Compound & Space group & Case & Theory & Remark & Result & observed \\
\hline
tetragonal Ti$_{2}$CoCu & P4/mmm, No. 123 & - & GGA-PBEsol & - & cell parameter a 2.931 Å; lattice parameter c 6.194 Å; mass density 6.808 g/cm3; average nearest-neighbor distance 2.565 Å & - \\
monoclinic Pt$_{2}$Ru$_{2}$GeSi$_{3}$ & Pm, No. 6 & - & GGA-PBE & - & mass density 10.54 g/cm3; average nearest-neighbor distance 2.440 Å; cell parameter a 5.713 Å; lattice parameter b 3.209 Å; lattice parameter c 6.440 Å; conventional unit-cell parameter β 90.21 ° & - \\
hexagonal ZrTaN$_{2}$ & P-6, No. 174 & - & DFT-LDA & doubtful: it includes the strain energy of another functional's geometry & E$_{f}$ -1.93 eV per atom & - \\
BiSbTe3 & Pmc21 & +1.6% biaxial strain in the (001) plane, other dimensions held & PBE+D3(BJ) & - & reciprocal of the direction-averaged inverse hole effective mass 0.213 mₑ; strain energy E$_{s}$ 4.034 meV/atom; mean biaxial stress (tension positive) 1.220 GPa & BiSbTe3 (R-3m): hole mass = 0.14 m_e (single crystal, cyclotron mass, p-type metallic sample, Shubnikov-de Haas oscillations) \\
RuNiAg2 & P4/mmm & - & GGA-PBE & - & calculated energy band gap 0.00 eV & - \\
ordered In0.25Ga0.25Al0.5As0.75Sb0.25 & P2_1, no. 4 & - & PET-MAD-S 1.6 (machine-learned potential) & - & average volume per atom 25.7 A^3/atom & - \\
orthorhombic Mg$_{3}$ZnO$_{4}$ & Cmmm, No. 65 & +0.5% [100] uniaxial strain & rigid-ion Morse (force field) & - & strain energy E$_{s}$ 0.190 meV/atom; uniaxial stress (+ tensile, − compressive) 1.288 GPa & - \\
orthorhombic FeCoNi$_{2}$ & Pmma, No. 51 & -0.8% isotropic strain within the (001) plane & GGA-PBE & - & magnetic moment 1.35 Bohr magnetons per atom & - \\